{"formula": "TiMoSn(110) surface", "sg": "I4/mmm, #139", "case": "8.9 Å thick film", "xc": "r2SCAN", "mean distance to the nearest neighbour [Å]": 2.714, "distance between the film's outermost nuclei [Å]": 7.090, "shortest distance between two atoms [Å]": 2.564}
{"formula": "Mn3Fe(10-11) surface", "sg": "P63/mmc, #194", "case": "11.5 Å thick film", "xc": "PBEsol", "mean distance to the nearest neighbour [Å]": 2.303, "distance between the film's outermost nuclei [Å]": 10.60, "shortest distance between two atoms [Å]": 2.166}
{"formula": "FeCo4(110) surface", "sg": "I4/m, #87", "case": "13.2 Å thick film", "xc": "r2SCAN", "mean distance to the nearest neighbour [Å]": 2.395, "distance between the film's outermost nuclei [Å]": 12.25, "shortest distance between two atoms [Å]": 2.327}
{"formula": "Rb2K2BeAs2", "case": "(11-20)-oriented slab, ~8 Å thick, indexed on the ordered crystal's axes, outermost Be replaced by Zn", "xc": "PBEsol", "mean distance to the nearest neighbour [Å]": 2.824, "height between the outermost atoms [Å]": 6.256, "distance from a replaced site to the nearest atom of the rest of the film [Å]": 2.287}
{"formula": "FeCo4Pt", "case": "(10-10) film, about 10 Å thick, with Pd for the outermost Co", "xc": "PBEsol", "mean distance to the nearest neighbour [Å]": 2.404, "height between the outermost atoms [Å]": 9.532, "distance from a replaced site to the nearest atom of the rest of the film [Å]": 2.445}
{"formula": "Ta2Fe3Co(10-10) surface", "sg": "P63/mmc, #194", "case": "12.2 Å thick film", "xc": "r2SCAN", "mean distance to the nearest neighbour [Å]": 2.503, "distance between the film's outermost nuclei [Å]": 11.31, "shortest distance between two atoms [Å]": 2.323}
{"formula": "RhAsS(110) surface", "sg": "P213, #198", "case": "12.2 Å thick film", "xc": "r2SCAN", "mean distance to the nearest neighbour [Å]": 2.325, "distance between the film's outermost nuclei [Å]": 11.99, "shortest distance between two atoms [Å]": 2.232}
{"formula": "YPd4Sb2(001) surface", "sg": "P42/mnm, #136", "case": "6.5 Å thick film", "xc": "r2SCAN", "mean distance to the nearest neighbour [Å]": 2.701, "distance between the film's outermost nuclei [Å]": 4.491, "shortest distance between two atoms [Å]": 2.582}
{"formula": "Mg4LaIr2", "sg": "P42/mnm", "case": "(100) surface, 4.2 Å film", "xc": "r2SCAN", "mean distance to the nearest neighbour [Å]": 2.629, "distance between the film's outermost nuclei [Å]": 4.360, "shortest distance between two atoms [Å]": 2.568}
{"formula": "MgHgBeS3(11-20) surface", "sg": "P3m1, #156", "case": "3.9 Å thick film", "xc": "r2SCAN", "mean distance to the nearest neighbour [Å]": 2.202, "distance between the film's outermost nuclei [Å]": 2.387, "shortest distance between two atoms [Å]": 1.983}
{"formula": "Zr2CuGe4(001) surface", "sg": "Cmcm, #63", "case": "9.4 Å thick film", "xc": "PBEsol", "mean distance to the nearest neighbour [Å]": 2.578, "distance between the film's outermost nuclei [Å]": 7.782, "shortest distance between two atoms [Å]": 2.333}
{"formula": "ordered Mn2Ga0.5Al0.5(100) surface", "sg": "Cmmm, #65", "case": "5.8 Å thick film", "xc": "r2SCAN", "mean distance to the nearest neighbour [Å]": 2.447, "distance between the film's outermost nuclei [Å]": 5.410, "shortest distance between two atoms [Å]": 2.420}